DFT results

| Compound | Space group | Case | Theory | Remark | Result | expt. |
|---|---|---|---|---|---|---|
| rubidium lithium rhodium fluoride RbLiRhF6 | P312, trigonal | - | AM05 | - | arithmetic mean of the Voigt and Reuss shear moduli 8.90 GPa; E_Hill 23.54 GPa; C11 38.22 GPa; C12 16.70 GPa; C13 13.81 GPa; C33 35.03 GPa | - |
| CuGe4Se3Te2 | I4mm | at 3 GPa | r²SCAN | - | volumetric strain -5.510 % | - |
| Al2 S5 Se1 Zn3 | R3, rhombohedral | - | TASK | - | me* 0.28 m_0 | - |
| As1 In3 P1 Sb1 | Pm, monoclinic | uniaxial strain ∥ [100]: -3.6% | B1WC | doubtful | strong-absorption edge at α = 10 × 10⁴ cm⁻¹ 1.933 eV; reflectivity R(λ = 589 nm) 36.66 %; refractive index at 589 nm 3.942; optical extinction coefficient at a wavelength of 589 nm 0.686; refractive index at 193 nm 1.206; optical extinction coefficient at a wavelength of 193 nm 2.502 | - |
| At2 Cl1 Lu1 | R3m, rhombohedral | - | PET-MAD-S 1.6+D3(BJ) (machine-learned potential) | - | C11 37.71 GPa; C12 55.03 GPa; C13 8.33 GPa; C33 24.05 GPa; C44 7.07 GPa | - |
| radium tin chloride RaSnCl6 | R-3, rhombohedral | - | MS1 | - | E_f -1.61 eV atom⁻¹ | - |
| O7 P4 Se1 | P-1, triclinic | - | HSE06+BSE | - | exciton binding energy (lowest direct state) 1.159 eV; lowest dipole-allowed exciton energy 3.513 eV; real part of the complex refractive index at 589 nm with excitonic effects 2.010 | - |
| zirconium zinc antimonide Zr6ZnSb2 | P-62m, hexagonal | 3 GPa | r²SCAN | - | volumetric strain -2.452 % | - |
| monoclinic Cu2SiS3 | - | 5 GPa | GGA-PBEsol | doubtful | me* 0.24 m_0 | - |
| GaFe intermetallic | P4/mmm, tetragonal | same cell size and shape as PtFe | DFT-LDA | - | density of states N(E) averaged over approximately EF ± 0.4 eV 1.689 states/eV per atom; max. atomic spin moment ms 1.375 μB | - |
| Al2 As1 In1 P2 | Imm2, orthorhombic | - | GGA-PBEsol | - | E_f -0.41 eV atom⁻¹ | - |
| GaAl4As2Sb3 | I-4m2 | - | AK13 | - | calculated smallest direct gap 1.729 eV | - |
| CoAg4Cu5 intermetallic | P3m1, trigonal | - | r²SCAN | - | E_f 0.17 eV atom⁻¹ | - |
| MnFe4Co2Pd intermetallic | I4/mmm, tetragonal | - | r²SCAN | - | cell parameter a 5.815 angstrom; c 5.843 angstrom; crystal density 8.448 g cm⁻³; average nearest-neighbor distance 2.522 angstrom | - |
| Cr5B3 | I4/mcm | at 3 GPa | r²SCAN | - | volumetric strain -0.946 % | - |
| lead zinc oxide Pb2ZnO3 | P-3m1, trigonal | - | SevenNet-0+D3(BJ) (machine-learned potential) | - | atomic volume 14.7 Å3/atom | - |
| Ag1 Al1 Cu1 In1 Se4 | I-4, tetragonal | - | HSE | - | atomic volume 24.8 Å3/atom | - |
| AuAlSe2 | I-42d | - | DFT-LDA | - | wavenumber of the lowest-lying optical phonon at the Brillouin zone centre (negative if imaginary) -28.66 cm^-1 | - |
| WMoRuCo5 | C2 | -2.4% uniaxial strain along [010] | HSE | - | calculated VBM–CBM gap 0.00 eV | - |
| copper cobalt iodide Cu2CoI4 | Fmm2, orthorhombic | (001) in-plane biaxial strain of +2.25%, no out-of-plane cell relaxation | r²SCAN | - | magnetic moment 0.00 μB/atom | - |
| Ru | - | - | DFT-LDA | - | density of states N(E) averaged over approximately EF ± 0.2 eV 0.776 states/eV per atom; average vF 6.716 10⁵ m/s | - |
| Na2 S1 Se3 Ta2 | P3m1, trigonal | (0001) in-plane biaxial strain of +2%, no out-of-plane cell relaxation | HSE | - | me* 0.50 m_0 | - |
| Hf1 S1 Se5 Sn2 | P3m1, trigonal | - | evGW0@r2SCAN | - | calculated smallest direct gap 1.790 eV | - |
| iron silicide FeSi | P21/c, monoclinic | - | vdW-DF2 | - | magnetic moment 0.41 μB/atom | FeSi (phase not stated): saturation moment per atom = 0.1 μB (5 K, disordered alloy, per Fe atom, magnetisation measurements) |
| ytterbium ruthenium sulfide YbRuS3 | Pnma, orthorhombic | - | GGA-PBEsol | - | arithmetic mean of the Voigt and Reuss shear moduli 41.91 GPa; E_Hill 110.3 GPa; Voigt-Reuss-Hill Poisson ratio ν_VRH 0.316; polycrystalline P-wave velocity 4.665 km/s; vt (polycrystal) 2.421 km/s; Debye temperature derived from elastic moduli 312.5 K | - |
| Cd4 Ge1 O8 Si1 | P2/m, monoclinic | - | rev-vdW-DF2 | - | atomic volume 11.6 Å3/atom | - |
| VPd7 intermetallic | I4/mmm, tetragonal | (110) in-plane biaxial strain of +3% | GGA-PBEsol | - | energy difference ΔE with respect to the unstrained lattice 28.15 meV/atom; average in-plane normal stress (+ tensile, − compressive) 10.07 GPa | - |
| 1T-VS2 | - | 6 GPa | r2SCAN+D3(BJ) | - | density of states N(E) averaged over approximately EF ± 0.2 eV 0.665 states/eV per atom; average vF 3.514 10⁵ m/s | - |
| CH6F6N3As | R-3m, rhombohedral | - | rVV10 | doubtful | hole effective mass (harmonic mean over directions) 5.917 m_0 | - |
| Mg3 S5 Se1 Zn3 | P1, triclinic | uniaxial strain ∥ [100]: +2.4% | HSE | - | maximum first-shell Mg–neighbour separation r_max 2.578 angstrom; average strain perpendicular to the loading direction -0.779 % | - |
| Br5 Hf1 I1 In2 | I4mm, tetragonal | - | HSE | - | calculated smallest direct gap 3.448 eV; median optical transition energy E_med 6.251 eV | - |
| C10H11NTe | P-1, triclinic | 2 GPa | HSE06+D3(BJ) | - | calculated smallest direct gap 3.617 eV; hole effective mass (harmonic mean over directions) 1.778 m_0 | - |